Computed values

- MgZnO2 in P3m1, P3m1 order with 17% unlike pairs: MS2 (remark: doubtful: it includes the strain energy of another functional's geometry) energy per atom referenced to the P3m1-ordered phase with 33% unlike pairs 2.949 meV per atom